DFT results

The (11-20) surface of CuZn in R-3m (7.9 Å film) was studied in PBE+D3, where its workfunction equals 4.10 eV.
Within DFT-PBEsol, a (100) thin film of titanium disilicide (approximately 7 Å thick, with Hf on the outermost Ti sites) is found to have a workfunction of 3.74 eV.